Simulation summary

With TASK, we obtain for Ga substituting for Hf near the a-HfO₂/a-In₃GaZn₂O₈ interface (site in the amorphous In₃GaZn₂O₈ film, 0.1 Å off interface 1, CN = 6 (O)) (remark: one site in one model; the glass itself may hold the carrier; involves a charge at which the stack's own anions bond to each other; the same calculation in HSE06 missed its lab check) a transition level above valence band of amorphous In3GaZn2O8 (+1/-1) of 0.26 eV.
Calculations on substitutional nitrogen (N_O) with additional hydrogen near the a-Al₂O₃/a-In₃GaZn₂O₈ heterointerface (6.9 Å into the a-In₃GaZn₂O₈ from interface 1) with DFT-HSE06 (remark: one site in one model; the glass itself may hold the carrier; includes a wider rearrangement of the stack; an unsure charge correction; its depth differs with its charge; this method missed its lab check) yield a transition level above valence band of amorphous In3GaZn2O8 (+6/+5) of 1.60 eV and a transition level above valence band of amorphous In3GaZn2O8 (+5/0) of 1.62 eV.